{"formula": "Ga4Y", "sg": "P2_1/m", "xc": "DFT-r2SCAN", "V_zz at the Y nucleus [×10²¹ V/m²]": 1.04, "Y quadrupolar asymmetry parameter η_Q": 0.13}
{"formula": "Pd3ZnO6", "sg": "Cmmm", "xc": "DFT-r2SCAN", "electron density-of-states effective mass [m0]": 0.66, "conduction-band effective DOS at room temperature [cm^-3]": 1.4e+19, "energy separation to the next conduction band [eV]": 0.27, "effective mass of a hole (m*_h) [m0]": 1.3, "hole density-of-states effective mass [m0]": 2.7, "effective valence band density of states (300 K) [cm^-3]": 1.1e+20}
{"formula": "SrPdAgIn", "sg": "R3m", "xc": "DFT-r2SCAN", "interband ε_2 at 0.5 eV": 56, "interband ε_2 at 0.75 eV": 16, "interband ε_2 at 1 eV": 13, "interband ε_2 at 1.25 eV": 7.6, "interband ε_2 at 1.5 eV": 5.0, "interband ε_2 at 2 eV": 3.1}
{"formula": "Ti4La2O11", "sg": "C2/c", "xc": "DFT-r2SCAN", "electron effective mass at 2° from the c axis [m0]": 3.9, "b-axis electron effective mass [m0]": 17, "electron effective mass at 2° from the normal to the bc plane [m0]": 36}